First-principles data

Compound  Space group  Case  Functional  Remark  Result
HCOOH(ads) → HCOO(ads) + H(ads) on Ir(111) at a CH2CHCH2 precoverage of 2.9 nm⁻²  -  simulation cell of 1.03 nm² in the surface plane  RPBE//rev-vdW-DF2  any barrier to entering the layer is left out  TS energy vs. gas-phase reactant 0.56 eV
amorphous InGaZnO4 slab bearing 6.9 OH per square nanometer of surface  -  band of the scissor of SiH2 bonded to two O (one mode per cell) at the reacting site after the step O-H* + O-SiH3* → (O)2SiH2* + H2 (earlier: SiH3(NiPr2) binds at O-H and loses NiPr2 as HNiPr2), lateral cell size 1.2 nm²  rev-vdW-DF2  not checked against measurements; one small patch, and a learned potential made the glass; the product may have lower forms  infrared intensity per cell for polarization perpendicular to the surface 44 km/mol
a shorted capacitor of tetragonal (P4mm) KNbO3 (001) between Ir(001) electrodes  -  16 cation planes thick, ending in NbO2 below and KO above, fcc Ir strained to fit the film, abrupt single-domain model, polarized toward the top interface, reached by spontaneous reversal from the opposite polarity, at the interface that the polarization points toward  r2SCAN+rVV10  not checked against measurements  d_int (last cation plane of the film to first plane of the electrode) 2.63 Å; Δz_buckling (first electrode layer) 0.25 Å; Bader charge summed over the near half of the electrode, per interface area 0.49 e/nm²; average Bader charge per O atom in the film's outermost O layer -1.11 e; Δz_max of the film's O beyond its outermost cations 0.25 Å
InAl3P4  P-43m  Cd on Al's site, an ordered alloy, with the pure elements as reservoirs  r2SCAN with HSE06 band edges  not checked against measurements  defect formation energy E^f for a mid-gap Fermi level 1.54 eV; ground-state defect charge for E_F − E_V = E_g/2 -1 e
amorphous oxide of Ga and Zn in the atomic ratio 5:1  -  Zn atom (neighbours O at 1.98, 2.02, 2.16 and 2.18 Å; H at 1.68 Å; nearest metal Ga at 2.75 Å; 1.68 Å from the defect) at interstitial H (charge -1; as H on metal; nearest metals Zn at 1.7 Å, Ga at 1.7 Å, Zn at 2.8 Å, Ga at 3.1 Å and Ga at 3.1 Å)  LAK on r2SCAN geometries  such values missed their lab check; a learned potential made the glass; usually not the lowest form at this charge  ⁶⁷Zn NMR quadrupolar coupling parameter C_Q 20.6 MHz; electric-field-gradient (EFG) asymmetry η 0.34
reaction Ni(CH3CH(CH2)CH3)(tmeda)Cl* → Ni(CH3C(CH2)CH3)(tmeda)Cl* + H* on Al-terminated Ni2Al3(10-11)  -  tmeda: tetramethylethylenediamine  rev-vdW-DF2  this method puts whole depositions too far uphill; a pose with a barely broken bond is lower  reaction energy with each species adsorbed separately -0.12 eV
Cr at the Ru(0001)/TiN(111) coincidence interface with N-terminated TiN  -  solute coverage 1 atom per 1.01 nm², 16:13 coincidence cell, 13.9° rotation, TiN strained 0.3% and 0.3%  DFT (r2SCAN)  not checked against measurements; an idealized interface, with no sites tried inside the TiN  E_seg^FS, solute from a bulk substitutional site in Ru to the TiN fracture surface (negative = binding) -1.47 eV
zinc-blende GaAs  F-43m  S on As's site next to interstitial H, net spin 0 μB at charge +2 and 1 μB at charge +1, in a metastable form at charge +2  HISS  one charge is never the lowest (negative U); the pair isn't bound at some charges; such values missed their lab check  PL band width W(0 K) for electron capture by the +2 state 0.15 eV
the gas-phase insertion MoHCp(CO)3 + SiF2 → Mo(SiHF2)Cp(CO)3  -  -  ωB97X-D3(BJ)  -  S(products) − S(reactants) at 298 K and 1 bar -183.3 J/(mol K); ΔZPVE from reactants to products 12.1 kJ/mol
Zn-Hf co-doped h-BN-like AlN (16.7% Zn, 16.7% Hf of cation sites), constrained to be planar  -  wz (0001) in-plane lattice, ε_∥ = -1%, 1 SQS, Al32Zn8Hf8N48  DFT (r2SCAN)  not checked against measurements  unit-cell edge length a 3.186 Å; c-axis lattice constant 4.707 Å
an O vacancy with 2 N in place of 2 O beside it near the interface of amorphous SiO2 on amorphous InGaZnO4 (model 2)  -  2.3 Å into the amorphous InGaZnO4 from interface 1  HISS  one site in one model; the glass itself may hold the carrier; involves a charge at which two N have bonded as N2 or its anion; the defect moves or rebonds away from this site; an unsure charge correction; its depth differs with its charge; the same calculation in HSE06 missed its lab check  (+6/+5) charge transition level above the VBM of amorphous InGaZnO4 2.92 eV
amorphous oxide of In and Ga in the atomic ratio 1:1  -  Ga atom (bonded to 4 O at 1.82 to 1.91 Å) (the 3rd highest in coupling of 3 such), melt-quench model no. 6, without defects  r2SCAN with semicore states  such values missed their lab check; a learned potential made the glass  quadrupole interaction constant C_Q of the ⁷¹Ga nucleus -12.7 MHz
SiC  P63mc  Mo on Si's site at the Si core of the Frank partial of vacancy type, 4H, 1/4[0001] Burgers vector, ⟨11-20⟩ line, (0001) fault, lowest core configuration found, one defect per 12.3 Å of dislocation line  HSE06 on r2SCAN geometries  not checked against measurements  ground-state charge of the core-segregated defect with E_F at the middle of the band gap 0.00 e; most stable charge state in the bulk with the Fermi level at mid-gap 0.00 e; ε(+2/+1) − E_VBM,bulk at the core 0.62 eV; ε(+1/0) − E_VBM,bulk at the core 1.27 eV; charge transition level ε(+2/+1) in the bulk, relative to the VBM 0.54 eV; charge transition level ε(+1/0) in the bulk, relative to the VBM 1.19 eV
the gas-phase protolysis Sn(CH3)2Cl2 + HCl → Sn(CH3)Cl3 + CH4  -  -  PBE0-D3(BJ)//ωB97X-D3(BJ)  -  enthalpy change from reactants to products at 298 K -90.8 kJ/mol
diamond-cubic Ge  Fd-3m  Al substitutional paired with a F interstitial defect, at the measured lattice, charge 0, C1 but nearly Cs symmetry, local vibrational mode: the highest of 4, shared by the defect's Al and F  hybrid DFT (HSE06)  the cell may be too small  vibrational wavenumber in the harmonic approximation using a cell with 64 sites and a single k point 636 cm^-1
the reaction SiHCl3* → SiHCl2* + Cl* on Si-terminated Mo3Si(110) precovered with 3.0 CO per nm²  -  1.35 nm² cell  harmonic transition-state theory on r2SCAN+rVV10//rev-vdW-DF2  the same calculation in rev-vdW-DF2 missed its lab check on clean surfaces' barriers; any barrier to entering the layer is left out; DFT didn't follow the whole path  common logarithm of the reaction probability per surface collision from the gas phase at 300 °C, layer blocking not included -0.4